First-principles data

We ran r2SCAN on a tetragonal ZrNbO4(110) slab (space group I4_1md, No. 109) (terminated by 2 O over ZrNb) and found that its work function is 3.9 eV.
We ran r2SCAN on an orthorhombic LaMg4Rh(100) slab (space group Pmma, No. 51) (terminated by half a plane of Mg over Mg and Mg) and found that its work function is 3.3 eV.
When the (001) surface of Ba8RhPtAu2 (space group P2/m) (ending in 2 Au over 2 Ba) is calculated with r2SCAN, the work function is 3.3 eV.
We ran r2SCAN+U on a cubic CaCu3Co4O12(100) slab (space group Im-3, No. 204) (terminated by 2 O over 2 O and 4 Co) and found that its work function is 6.5 eV.
We ran r2SCAN on an orthorhombic MnCoP(001) slab (space group Pnma, No. 62) (terminated by Mn over P) and found that its work function is 4.3 eV.
When the (100) surface of Nb2GeSiSb2 (space group P-4m2) (ending in NbSiSb over NbGeSb) is calculated with r2SCAN, the work function is 4.4 eV.
When an orthorhombic LaRhSi2(010) slab (space group Cmcm, No. 63) (terminated by Rh over 2 Si) is calculated with r2SCAN, the work function is 4.4 eV.
We ran r2SCAN on a rhombohedral Ti2AlC(10-11) slab (space group R3m, No. 160) (terminated by Ti over Al) and found that its work function is 3.1 eV.
When a tetragonal Y5Cu3(001) slab (space group P4/mmm, No. 123) (terminated by Y over Cu and Y) is calculated with r2SCAN, the work function is 3.2 eV.
When a hexagonal Pt2Sn3(10-11) slab (space group P6_3/mmc, No. 194) (terminated by Sn over Sn) is calculated with r2SCAN, the work function is 4.5 eV.
We ran r2SCAN on an orthorhombic Ba2F5(010) slab (space group Ibam, No. 72) (terminated by half a plane of F over F and Ba) and found that its work function is 8.1 eV.
When a hexagonal WRu3(10-10) slab (space group P-6m2, No. 187) (terminated by 2 Ru over WRu) is calculated with r2SCAN, the work function is 4.7 eV.